Computed values

With r²SCAN, we obtain for YPd6Cu6 (Immm) a CIELAB lightness L* of 79, a CIELAB a* of 2, a yellowness (b*) of 2 and a C*ab of 3.
With r2SCAN+rVV10, we obtain for C13H14BrNO (P-1) an average QTAIM charge of C of 0.12 e, an average QTAIM charge of H of 0.08 e, an average QTAIM charge of O of -1.23 e, an average QTAIM charge of N of -1.30 e and an average QTAIM charge of Br of -0.11 e.
Calculations on Ca8IrBi2 (C2/m) with r²SCAN yield a bare plasma frequency ωpl of 1.62 eV, an rms Fermi velocity ⟨v_F²⟩^(1/2) of 2.88 ×10⁵ m/s, a resistivity–mean free path product (ρλ) of 59.2 ×10⁻¹⁶ Ω m², a min. plasma freq. of 1.29 eV, a maximum plasma frequency of 2.03 eV and a ρλ along the most favorable axis of 39.5 ×10⁻¹⁶ Ω m².
Calculations on Ce2(C3H2O6)3·6H2O (R32) with r2SCAN+rVV10 yield a nearest-neighbour bond length d(H–O) of 0.97 Å, a nearest-neighbour bond length d(C–O) of 1.25 Å and a nearest-neighbour bond length d(Ce–O) of 2.44 Å.
Calculations on MgHg4Se5 (I-4m2) with HSE06 yield a computed smallest direct band-gap energy Eg,dir of 0.41 eV, a computed band gap in the presence of spin-orbit coupling of 0.30 eV and a computed lowest direct bandgap including spin-orbit interaction of 0.30 eV.
Calculations on Sr2Sn2Bi (Cmmm) with r2SCAN+rVV10 yield a Vzz(Sr) of -2.63 ×10²¹ V/m², an EFG asymmetry parameter η at the Sr site of 0.76, a magnitude of the Sr quadrupole coupling constant of 19.4 MHz, a highest Sr NQR frequency of 3.08 MHz, a Vzz(Sn) of -15.1 ×10²¹ V/m² and an EFG asymmetry parameter η at the Sn site of 0.21.
With r2SCAN+rVV10, we obtain for Rb3ScBi2 (Ibam) an average QTAIM charge of Rb of 0.72 e, an average QTAIM charge of Sc of 1.50 e and an average QTAIM charge of Bi of -1.83 e.
Calculations on BaV2F7 (P21/c) with r2SCAN+U shifted to the HSE06 gap yield a refractive index extrapolated to infinite wavelength of 2.13, an electronic contribution to the dielectric constant of 4.55, a real part of the complex refractive index at 589 nm of 1.21, a birefringence in the long-wavelength limit of 0.564, a refractive-index anisotropy at 589 nm of 0.472 and a direct absorption onset at α = 1 μm⁻¹ of 1.01 eV.
With r²SCAN, we obtain for RaZnOS (Cmcm) a Vzz(Ra) of -17.2 ×10²¹ V/m², an EFG asymmetry parameter η at the Ra site of 0.16, a Vzz(Zn) of -1.27 ×10²¹ V/m², an EFG asymmetry parameter η at the Zn site of 0.11, a magnitude of the Zn quadrupole coupling constant of 3.76 MHz and a highest Zn NQR frequency of 1.13 MHz.
With HSE06, we obtain for CsCoScCl6 (C2) a computed smallest direct band-gap energy Eg,dir of 4.60 eV.
Calculations on SrBi4Fe5O15 (P1) with r2SCAN+U yield a spin splitting between the valence band edges of 0.06 eV and a spin splitting between the conduction band edges of 1.87 eV.
Calculations on Ag4SeF (P21/m) with r²SCAN yield a bare plasma frequency ωpl of 2.38 eV, an rms Fermi velocity ⟨v_F²⟩^(1/2) of 4.04 ×10⁵ m/s, a resistivity–mean free path product (ρλ) of 38.5 ×10⁻¹⁶ Ω m², a min. plasma freq. of 1.60 eV, a maximum plasma frequency of 2.73 eV and a ρλ along the most favorable axis of 27.1 ×10⁻¹⁶ Ω m².
Calculations on Rb2Ho2HfS6 (C2/m) with HSE06 (remark: 4f levels left out) yield a computed smallest direct band-gap energy Eg,dir of 3.31 eV.
Calculations on Sc3Cu (Cmcm) with r²SCAN yield a maximum ρλ over the transport axes of 39.4 ×10⁻¹⁶ Ω m² and a degree of transport spin polarisation of -10 %.
Calculations on Sc2Rh5B2Sb (P4/mbm) with r²SCAN yield a bare intraband plasma frequency ħω_p of 3.70 eV, an unscreened plasma energy (minimum over polarisation directions) of 2.04 eV, a first (lowest) plasmon energy of 13.13 eV, an opaque-surface solar absorptance α_sol of 47 %, a daylight transmission at 10 nm thickness of 25 % and a bandwidth of hyperbolic dispersion of 0.00 eV.
With r²SCAN, we obtain for Ca6AgIn (I4/mmm) a mean Ca Bader volume of 29.6 Å^3, a mean Ag Bader volume of 46.5 Å^3 and a mean In Bader volume of 55.3 Å^3.